Calculated properties

KAl3Ge2O9 (#194) by hybrid DFT (HSE06) -> calculated minimum direct band gap 6.08 eV, calculated Eg (with SOC) 5.79 eV
K6CaI8 (#225) by hybrid DFT (HSE06) -> calculated minimum direct band gap 5.13 eV, calculated Eg (with SOC) 4.79 eV, calculated direct band gap with SOC 4.79 eV
Na2ScInO4 (#10) by DFT (r2SCAN) -> calculated minimum direct band gap 3.71 eV
C10H5Cl2NO2 (P-1) by r²SCAN+rVV10 -> calculated minimum direct band gap 2.96 eV
Zn2MnO3 (Cc) by hybrid DFT (HSE06) -> calculated minimum direct band gap 1.86 eV
SnF3 (#225) by GW (G0W0@r²SCAN) -> calculated minimum direct band gap 6.54 eV, Z factor at the valence band edge 0.80, CBM quasiparticle weight Z 0.84, calculated Eg (with SOC) 5.95 eV, calculated direct band gap with SOC 6.52 eV
RbK2GdCr2O8 (#5) by hybrid DFT (HSE06) -> calculated minimum direct band gap 2.34 eV
Y2MoTe3O12 (#62) by hybrid DFT (HSE06) -> calculated minimum direct band gap 4.09 eV, calculated Eg (with SOC) 4.09 eV, calculated direct band gap with SOC 4.09 eV
Ac2SeSF2 (#164) by hybrid DFT (HSE06) -> calculated minimum direct band gap 3.16 eV, calculated Eg (with SOC) 3.01 eV, calculated direct band gap with SOC 3.01 eV
RbAcCuO3 (#12) by hybrid DFT (HSE06) -> calculated minimum direct band gap 3.27 eV, calculated Eg (with SOC) 3.06 eV
Sr2InGaS5 (Cmc21) by hybrid DFT (HSE06) -> calculated minimum direct band gap 2.93 eV, calculated Eg (with SOC) 2.83 eV
C26H28O2S4 (#2) by hybrid DFT (HSE06) -> calculated minimum direct band gap 0.91 eV, calculated Eg (with SOC) 0.91 eV